rev-vdW-DF2 predicts that the band of the Si-H stretch of SiH bonded to three Si (one mode per cell) at the reacting site before the step Si-H* + HfCl4 → Si-Cl* + HfHCl3 on H/Si(100)-(2×1) at 1 ML coverage (one H on each dimerized Si) (cell covering 1.2 square nanometres) (remark: not checked against measurements) has an infrared intensity (per cell, field normal to the surface) of 17 km/mol.

GGA-PBEsol predicts that the band of the rock of CH3 bonded to Si (mixed with the antisymmetric Si-C stretch of CH3 bonded to Si; the 4th highest in wavenumber of 4 such; one mode per cell) at the reacting site after the step O-H* + SiMe3Cl → O-SiMe2Cl* + CH4 on α-cristobalite SiO2(101) with 4.9 single silanols per nm² (1.6 nm² cell) (remark: not checked against measurements; the product may have lower forms) has an infrared intensity (per cell, field normal to the surface) of 0.0 km/mol.